DFT results

| Compound | Case | Method | Remark | Result |
|---|---|---|---|---|
| a-Al2O3 slab with 7.2 surface OH per nm² | reaction O-H* + InCp → O-In* + CpH (InCp = (cyclopentadienyl)indium) at a full inhibitor layer of (dimethylamino)trimethylsilane (bound by SiMe3(NMe2) + H* → SiC3H9* + C2H7N; 2.7 per nm²), less one molecule per cell,, 1.11 nm² cell | r2SCAN+rVV10 | one patch of a glass that a learned potential made; the slab has a lower form | Bader partial charge on the reacting O atom in the transition-state structure -1.56 e; Bader partial charge on the reacting H atom in the transition-state structure 0.41 e; Bader partial charge on the reacting In atom in the transition-state structure 0.78 e; Bader partial charge on the reacting C atom in the transition-state structure -0.25 e |
| hydroxylated α-cristobalite SiO2(101) (4.9 single silanols/nm²) | reaction Ru(tmm)(CO)3 → Ru(tmm)(CO)2* + CO (Ru(tmm)(CO)3 = tricarbonyl(trimethylenemethane)ruthenium) at a full inhibitor layer of (dimethylamino)trimethylsilane (bound by SiMe3(NMe2) + H* → SiC3H9* + C2H7N; 2.5 per nm²), less one molecule per cell,, 1.63 nm² cell | r2SCAN+rVV10 | - | Bader partial charge on the reacting O atom in the transition-state structure -1.45 e; Bader partial charge on the reacting Ru atom in the transition-state structure 0.89 e; Bader partial charge on the reacting C atom in the transition-state structure 1.14 e |